Calculated properties

triclinic VO4BFH(111) surface (P-1); r²SCAN+U+rVV10; E_surf 0.17 J m-2